Computed values

parallel-plate capacitor of wurtzite-type Al₀.₆₇Sc₀.₃₃N(0001) with both Pt(111) plates grounded, t = 8 cation layers, ordered zigzag chains of minority cations, fcc Pt strained to film, monodomain, abrupt interfaces, layers numbered along +P / r²SCAN+rVV10 (remark: not checked against measurements) / average Bader charge of the cations in cation plane 7: 2.23 e / average Bader charge of the cations in cation plane 8: 2.19 e
a shorted capacitor of polar (Pca21) Hf0.5Zr0.5O2 (001) between Mo(110) electrodes, 8 cation planes thick, ordered alloy, bcc Mo strained to fit the film, abrupt single-domain model, polarization counted from cubic fluorite, polarized from bottom to top, with one O vacancy between cation planes 4 and 5 from the bottom, on a site that is fourfold in the bulk, one per 79 Å², neutral cell, planes counted from the interface that the polarization points away from / r²SCAN+rVV10 (remark: not checked against measurements) / average Bader charge of the cations in cation plane 7: 2.66 e / average Bader charge of the cations in cation plane 8: 2.27 e
short-circuited IrAl/PbTiO₃/IrAl (001) heterostructure with Ir-terminated IrAl and with PbTiO₃ in the tetragonal P4mm phase, 16 cation planes thick, ending in TiO2 below and PbO above, CsCl-type IrAl strained to fit the film, abrupt single-domain model, polarized away from the top interface, planes counted from the interface that the polarization points away from / r²SCAN+rVV10 (remark: not checked against measurements; the electrode is strained by up to 8.3%) / average Bader charge of the cations in cation plane 7: 1.43 e / average Bader charge of the cations in cation plane 8: 2.30 e / average Bader charge of the cations in cation plane 9: 1.43 e / average Bader charge of the cations in cation plane 10: 2.30 e / average Bader charge of the cations in cation plane 11: 1.43 e / average Bader charge of the cations in cation plane 12: 2.30 e
short-circuited Ir(001)/BaTiO₃(001)/Ir(001) capacitor with a tetragonal P4mm film, 16 cation planes thick, ending in TiO2 below and BaO above, fcc Ir strained to fit the film, abrupt single-domain model, polarized away from the top interface, planes counted from the interface that the polarization points away from / r²SCAN+rVV10 (remark: not checked against measurements) / average Bader charge of the cations in cation plane 7: 1.56 e / average Bader charge of the cations in cation plane 8: 2.29 e / average Bader charge of the cations in cation plane 9: 1.56 e / average Bader charge of the cations in cation plane 10: 2.29 e / average Bader charge of the cations in cation plane 11: 1.56 e / average Bader charge of the cations in cation plane 12: 2.29 e
a shorted capacitor of wurtzite AlN (0001) between MoSi2(110) electrodes, 8 cation planes thick, tetragonal MoSi2 strained to fit the film, abrupt single-domain model, polarized from bottom to top, with one N moved from the film's outermost layer into the electrode at the top interface, one per 75 Å², neutral cell, planes counted from the interface that the polarization points away from / r²SCAN+rVV10 (remark: not checked against measurements; an electrode reconstructed) / average Bader charge of the cations in cation plane 7: 2.39 e / average Bader charge of the cations in cation plane 8: 2.10 e
parallel-plate capacitor of wurtzite-type Zn₀.₆₇Mg₀.₃₃O(0001) with both Pt(111) plates grounded, t = 8 cation layers, ordered zigzag chains of minority cations, fcc Pt strained to film, monodomain, abrupt interfaces, layers numbered along +P / r²SCAN+rVV10 (remark: not checked against measurements) / average Bader charge of the cations in cation plane 7: 1.41 e / average Bader charge of the cations in cation plane 8: 1.32 e
polar Pca2_1 Hf₀.₅Zr₀.₅O₂(001) slab between the (111) faces of two platinum electrodes shorted together, 8 cation monolayers, chemically ordered, fcc Pt epitaxially strained to the ferroelectric, atomically sharp interfaces, monodomain, P referenced to the Fm-3m fluorite phase, layers counted along P / r²SCAN+rVV10 (remark: not checked against measurements; the electrode is strained by up to 5.7%; an electrode reconstructed) / average Bader charge of the cations in cation plane 7: 2.67 e / average Bader charge of the cations in cation plane 8: 2.50 e
wurtzite AlN(0001) film sandwiched between N-terminated TiN(111) electrodes under short-circuit conditions, 8 cation layers, rock-salt TiN strained to match the film, abrupt interfaces, single domain, layers numbered along the polarization direction / r²SCAN+rVV10 (remark: not checked against measurements; an electrode reconstructed) / average Bader charge of the cations in cation plane 7: 2.40 e / average Bader charge of the cations in cation plane 8: 2.40 e
wurtzite Al₀.₆₇Sc₀.₃₃N(0001) film sandwiched between Ti-terminated TiN(111) electrodes under short-circuit conditions, 8 cation layers thick, ordered alloy with zigzag minority-cation chains, rocksalt TiN strained to match the film, abrupt interfaces, single domain, layers numbered from the interface the polarization points away from / r²SCAN+rVV10 (remark: not checked against measurements; the electrode is strained by up to 5.6%) / average Bader charge of the cations in cation plane 7: 2.22 e / average Bader charge of the cations in cation plane 8: 1.74 e
a shorted capacitor of polar (Pca21) Hf0.5Zr0.5O2 (001) between Ti-ended TiN(111) electrodes, 8 cation planes thick, ordered alloy, rock-salt TiN strained to fit the film, abrupt single-domain model, polarization counted from cubic fluorite, with 1/6 O added for each outermost cation at its top interface, polarized toward the top interface, planes counted from the interface that the polarization points away from / r²SCAN+rVV10 (remark: not checked against measurements) / average Bader charge of the cations in cation plane 7: 2.54 e / average Bader charge of the cations in cation plane 8: 1.96 e
zero-bias (short-circuit) wurtzite Al₀.₆₇Sc₀.₃₃N(0001) capacitor with two SrO-terminated SrMoO₃(001) contacts, 8 cation planes thick, ordered alloy with zigzag chains of the rarer cation, cubic perovskite SrMoO3 strained to fit the film, abrupt single-domain model, planes counted from the interface that the polarization points away from / r²SCAN+rVV10 (remark: not checked against measurements; an electrode reconstructed) / average Bader charge of the cations in cation plane 7: 2.22 e / average Bader charge of the cations in cation plane 8: 2.21 e
parallel-plate capacitor of wurtzite-type GaN(0001) with both W(110) plates grounded, 8 cation planes thick, bcc W strained to fit the film, single domain, planes counted from the interface that the polarization points away from / r²SCAN+rVV10 (remark: not checked against measurements; an interface reacted) / average Bader charge of the cations in cation plane 7: 1.61 e / average Bader charge of the cations in cation plane 8: 1.14 e
wurtzite-phase Al₀.₆₇Sc₀.₃₃N (0001) layer between two grounded Ti (0001) contacts, 8 cation planes thick, ordered alloy with zigzag chains of the rarer cation, hcp Ti strained to fit the film, single domain, planes counted from the interface that the polarization points away from / r²SCAN+rVV10 (remark: not checked against measurements; an electrode reconstructed; an interface reacted) / average Bader charge of the cations in cation plane 7: 2.02 e / average Bader charge of the cations in cation plane 8: 0.01 e
a shorted capacitor of tetragonal (P4mm) PbTiO3 (001) between Pt(001) electrodes, 17 cation planes thick, ending in TiO2, fcc Pt strained to fit the film, abrupt single-domain model, with Nb in place of all the outermost cations at its top interface, polarized away from the top interface, planes counted from the interface that the polarization points away from / r²SCAN+rVV10 (remark: not checked against measurements) / average Bader charge of the cations in cation plane 7: 2.28 e / average Bader charge of the cations in cation plane 8: 1.43 e / average Bader charge of the cations in cation plane 9: 2.28 e / average Bader charge of the cations in cation plane 10: 1.42 e / average Bader charge of the cations in cation plane 11: 2.28 e / average Bader charge of the cations in cation plane 12: 1.42 e
short-circuited NiAl/BaTiO₃/NiAl (001) heterostructure with Ni-terminated NiAl and with BaTiO₃ in the tetragonal P4mm phase, 16 cation planes thick, ending in TiO2 below and BaO above, CsCl-type NiAl strained to fit the film, abrupt single-domain model, polarized toward the top interface, reached by spontaneous reversal from the opposite polarity, planes counted from the interface that the polarization points away from / r²SCAN+rVV10 (remark: not checked against measurements) / average Bader charge of the cations in cation plane 7: 2.29 e / average Bader charge of the cations in cation plane 8: 1.56 e / average Bader charge of the cations in cation plane 9: 2.29 e / average Bader charge of the cations in cation plane 10: 1.56 e / average Bader charge of the cations in cation plane 11: 2.29 e / average Bader charge of the cations in cation plane 12: 1.56 e
wurtzite Al₀.₆₇Sc₀.₃₃N(0001) film sandwiched between Si-terminated CoSi₂(111) electrodes under short-circuit conditions, 8 cation planes thick, ordered alloy with zigzag chains of the rarer cation, fluorite-type CoSi2 strained to fit the film, abrupt single-domain model, polarized from bottom to top, with one N moved from the film's outermost layer into the electrode at the bottom interface, one per 83 Å², neutral cell, planes counted from the interface that the polarization points away from / r²SCAN+rVV10 (remark: not checked against measurements; an electrode reconstructed) / average Bader charge of the cations in cation plane 7: 2.23 e / average Bader charge of the cations in cation plane 8: 2.15 e